DFT results

HSE06 predicts that the C–N complex (C_Ge–N_Ge) in Ge-I (at the measured lattice, charge -1, C3v symmetry, local vibrational mode: the highest of 3, 2-fold degenerate) (remark: the cell may be too small) has a harmonic vibrational frequency (64-site supercell, single k-point) of 721 cm⁻¹.

rev-vdW-DF2 predicts that the band of the O-H stretch of OH bonded to Hf (the highest in wavenumber of 3 such; one mode per cell) at the reacting site before the step Hf-O-H* + ZnEt2 → Hf-O-ZnEt* + C2H6 (earlier: HfCl4 binds at O-H and loses Cl as HCl, then H2O replaces the grafted group's Cl with OH, releasing HCl (three times)) on α-cristobalite SiO2(101) surface with 4.9 single silanol groups per nm² (simulation cell of 1.6 nm²) (remark: such values missed their lab check in r2SCAN+rVV10) has a band position (harmonic approximation) of 3804 cm⁻¹.

r²SCAN predicts that the C–Ga complex (C_O–Ga_i) in β-Ga2O3 (C2/m, #12) (charge +3, at a 3-fold site of O, C1 symmetry, local vibrational mode: the only one found about its light atoms) (remark: its lab check passed, but had no case like this) has a harmonic wavenumber ν̃ of 883 cm⁻¹.

PBEsol at r²SCAN's lattice gives the Si–vacancy complex (Si_In–V_In) in CuAu-I ordered In0.5Ga0.5As (P-4m2, #115) (In and Ga in alternate (001) planes (the real alloy is mostly random), charge -2, Cs symmetry, local vibrational mode: the 3rd highest of 3) a harmonic vibrational frequency (64-site supercell, single k-point) of 328 cm⁻¹.

rev-vdW-DF2 gives the band of the Ga-O stretch of O bonded to Ga and Si (one mode per cell) at the reacting site before the step O-H* + O-SiH2(NHtBu)* → (O)2SiH2* + tBuNH2 (earlier: SiH2(NHtBu)2 binds at O-H and loses NHtBu as tBuNH2) on amorphous InGaZnO4 surface model (OH coverage = 6.9 nm⁻²) (simulation cell of 1.2 nm²) (remark: such values missed their lab check in r2SCAN+rVV10; one small patch, and a learned potential made the glass) a band position (harmonic approximation) of 516 cm⁻¹.

PBEsol predicts that the band of the bend of CH bonded to two C and Ir (mixed with the C-C stretch of CH bonded to two C and Ir; the 3rd highest in wavenumber of 6 such; 2 modes per cell) at the reacting site after the step RuCp2 → Ru(C5H5)* + C5H5* on (2×2)-O/Ir(111), 0.25 ML in fcc hollow sites (simulation cell of 1.0 nm²) (remark: such values missed their lab check in r2SCAN+rVV10; the product may have lower forms) has a mean harmonic wavenumber weighted by IR intensity of 1222 cm⁻¹.

HSE06 predicts that P on Se's site in 2H-WSe2 (P63/mmc) (2H polytype, at the measured lattice, charge -1, C3v symmetry, local vibrational mode: the 2nd highest of 2, 2-fold degenerate) has a harmonic wavenumber ν̃ of 345 cm⁻¹.

rev-vdW-DF2 gives the band of the wag of NH2 bonded to Al (mixed with the rock of NH2 bonded to Al; Al-N stretch of NH2 bonded to Al; the highest in wavenumber of 4 such; one mode per cell) on AlN(0001) with a full mixed monolayer on the first-layer Al atoms (75% NH2, 25% NH3) (simulation cell of 1.0 nm²) (remark: the slab has an unscreened polarization field) a band position (harmonic approximation) of 746 cm⁻¹.

RPBE at r²SCAN's lattice predicts that a vacancy of Sc next to interstitial H in cubic Sc2O3 (Ia-3) (charge -2, C1 symmetry, local vibrational mode: the highest of 3, mainly a stretch of O-H) (remark: rough, as the stretch pulls hard on its neighbours) has a harmonic wavenumber ν̃ of 3239 cm⁻¹.

RPBE at r²SCAN's lattice predicts that the B–F complex (B_C–F_i) in 4H-SiC (P63mc, #186) (4H polytype, charge +2, Cs symmetry, local vibrational mode: the 2nd highest of 2, an asymmetric Si-B-Si stretch) has a harmonic wavenumber ν̃ of 1013 cm⁻¹.

PBEsol at r²SCAN's lattice gives C on O's site next to Si on Zr's site in monoclinic ZrO2 (P21/c) (charge +3, at a 3-fold site of O, C1 symmetry, local vibrational mode: the 3rd highest of 3) (remark: its lab check passed, but had no case like this; may lie within the host's longitudinal optical band) a harmonic wavenumber ν̃ of 797 cm⁻¹.

PBEsol predicts that the band of the symmetric C-H stretch of CH3 bonded to three Rh (one mode per cell) at the reacting site after the step InMe3 → InMe2* + Me* on Rh(111) with no preadsorbed species (simulation cell of 1.0 nm²) (remark: such values missed their lab check in r2SCAN+rVV10; the product may have lower forms) has a band position (harmonic approximation) of 2615 cm⁻¹.

PBEsol predicts that the band of the N-H stretch of NH bonded to two Si (5 modes per cell) at the reacting site before the step N-H* + HfCl4 → N-HfCl3* + HCl on (10-10) face of beta-Si3N4 carrying 4.5 NH2 sites and 4.5 NH sites per nm² (simulation cell of 1.3 nm²) (remark: such values missed their lab check in r2SCAN+rVV10) has a mean harmonic wavenumber weighted by IR intensity of 3393 cm⁻¹.

PBEsol gives the band of the antisymmetric Mo-C stretch of C bonded to Mo and O (mixed with the skeletal bend at C bonded to Mo and O; 2 modes per cell) at the reacting site after the step Mo(CO)6 → Mo(CO)5* + CO* on W(110) with no preadsorbed species (simulation cell of 1.1 nm²) (remark: such values missed their lab check in r2SCAN+rVV10; the product may have lower forms) a mean harmonic wavenumber weighted by IR intensity of 395 cm⁻¹.

RPBE at r²SCAN's lattice predicts that the Cl–N complex (Cl_O–N_O) in cuprite Cu2O (charge 0, Cs symmetry, local vibrational mode: the highest of 2 found about its light atoms) (remark: its lab check passed, but had no case like this; the structure may be metastable in r2SCAN) has a harmonic wavenumber ν̃ of 696 cm⁻¹.

PBEsol gives the band of the symmetric Ti-O stretch of O bonded to three Ti (mixed with the symmetric Ti-O stretch of OH bonded to three Ti; the higher in wavenumber of 2 such; one mode per cell) on TiN(111), with a full layer of O in the places of the next N, and H on one O in three (0.9 nm² cell) (remark: such values missed their lab check in r2SCAN+rVV10; an idealized termination) a band position (harmonic approximation) of 611 cm⁻¹.

PBEsol gives the band of the O-H stretch of hydrogen-bonded OH bonded to two Al (the higher in wavenumber of 2 such; one mode per cell) at the reacting site after the step O-H* + SiPh(OMe)3 → O-SiPh(OMe)2* + MeOH on OH-terminated α-Al2O3(0001) with 15.3 bridging OH nm⁻² (simulation cell of 1.4 nm²) (remark: such values missed their lab check in r2SCAN+rVV10; the product may have lower forms) a band position (harmonic approximation) of 3600 cm⁻¹.

RPBE at r²SCAN's lattice gives the B–Mg complex (B_C–Mg_C) in cubic diamond (C) (charge -1, C3v symmetry, local vibrational mode: the only one, 2-fold degenerate) a harmonic wavenumber ν̃ of 1395 cm⁻¹.

r²SCAN+rVV10 predicts that the band of the skeletal bend at Si bonded to two C, N and O (mixed with the skeletal bend at Hf bonded to N and six O; the lower in wavenumber of 2 such; one mode per cell) at the reacting site after the step SiMe2(NMe2)2 → SiMe2(NMe2)* + NMe2* on bare monoclinic HfO2(-111) (1.3 nm² cell) (remark: such values missed their lab check in r2SCAN+rVV10; the product may have lower forms; less sure, as it couples to atoms that were held) has a band position (harmonic approximation) of 372 cm⁻¹ and a harmonic wavenumber after deuteration (H → D) of 346 cm⁻¹.

PBEsol gives the band of the rock of NH2 bonded to two Mo (mixed with the twist of NH2 bonded to two Mo; 2 modes per cell) at the reacting site after the step N2H4 → NH2* + NH2* (N2H4 dissociates at its N-N bond) on Mo(110) with no preadsorbed species (simulation cell of 1.1 nm²) (remark: such values missed their lab check in r2SCAN+rVV10; the product may have lower forms) a mean harmonic wavenumber weighted by IR intensity of 593 cm⁻¹.

r²SCAN predicts that Be on Al's site next to Si on Al's site in zinc-blende AlAs (F-43m) (charge 0, Cs symmetry, local vibrational mode: the 3rd highest of 3) (remark: may lie within the host's longitudinal optical band) has a harmonic wavenumber ν̃ of 427 cm⁻¹, a harmonic vibrational frequency (64-site supercell, single k-point) of 420 cm⁻¹ and an ω_harm (defect ²⁸Si → ³⁰Si) of 427 cm⁻¹.

r²SCAN+rVV10 predicts that the band of the antisymmetric Mo-O stretch of O bonded to Mo and Y (2 modes per cell) at the reacting site after the step O-H* + MoO2Cl2 → O-MoO2Cl* + HCl on hydroxylated bixbyite Y2O3(111) slab carrying 3.1 bridge-bonded OH per nm² (simulation cell of 1.9 nm²) (remark: such values missed their lab check in r2SCAN+rVV10; the product may have lower forms) has a mean harmonic wavenumber weighted by IR intensity of 910 cm⁻¹ and a harmonic wavenumber after deuteration (H → D) of 910 cm⁻¹.

r²SCAN gives the Ti–O complex (Ti_In–O_i) in bixbyite In2O3 (charge -1, C1 symmetry, local vibrational mode: the highest of 4) (remark: its lab check passed, but had no case like this) a harmonic wavenumber ν̃ of 810 cm⁻¹, a harmonic LVM frequency with the defect's ¹⁶O replaced by ¹⁸O of 785 cm⁻¹ and a harmonic wavenumber ν̃ with oxygen-18 substituted for one oxygen-16 atom at a distance of 2.44 Å from the defect's oxygen of 804 cm⁻¹.

PBEsol predicts that the band of the Sn-H stretch of SnH bonded to three Si (one mode per cell) at the reacting site before the step H* + H* → H2(g) (at the two atoms of one dimer (Si-H and Sn-H)) on otherwise clean Si(001)-2×1 (2.4 nm² cell) has a band position (harmonic approximation) of 1826 cm⁻¹.